- ScFe2SiC in Cmcm: r2SCAN elastic stiffness constant C44 66.5 GPa, elastic stiffness constant C55 112 GPa, elastic stiffness constant C66 73.4 GPa